Simulation summary

Calculations on K2ZrS3 (Cmc21) with DFT-PBE yield a calculated min. direct gap of 1.90 eV.

With HSEsol, we obtain for orthorhombic K5 Na1 S3 (Amm2) a magnetic moment of 0.00 μB per atom.